Calculated properties

When Fe<sub>6</sub>Ga [R-3m] (species: O2) is calculated with r²SCAN, the energy released on O<sub>2</sub> uptake is 6.24 eV per molecule and the O<sub>2</sub> uptake by weight in the first reaction step is 5.9 %.
We ran HSE on Ba<sub>3</sub>Ti<sub>3</sub>O<sub>8</sub> [Cmcm] and found that its computed bandgap energy is 1.1 eV.
We ran r2SCAN+rVV10 on CaY<sub>6</sub>Te<sub>8</sub> [Fm-3m] and found that its shear elastic modulus is 33 GPa and its tensile modulus is 84 GPa.
We ran GGA-PBEsol on YMoC<sub>2</sub> [Pnma] and found that its average volume per atom is 13 Å³/atom.
We ran r²SCAN on MgIn<sub>2</sub>SnN<sub>4</sub> [I-4] and found that its average volume per atom is 15 Å³/atom.
When Br replacing S in Bi<sub>2</sub>SnS<sub>4</sub> [R-3m] is calculated with a hydrogen-like model (on r2SCAN+rVV10's band mass) (remark: a hydrogen-like estimate), the deepest defect energy level above the VBM or below the CBM, whichever is closer (DFT-HSE06) is 0.00 eV and the HSE06 bromine donor ionization energy is 0.00 eV.
We ran r²SCAN on PtSnO<sub>4</sub> [P2/m] and found that its shear elastic modulus is 92 GPa and its tensile modulus is 241 GPa.
When Y<sub>2</sub>W<sub>3</sub>Ge<sub>4</sub> [Pnma] is calculated with r²SCAN, the computed bandgap energy is 0.0 eV.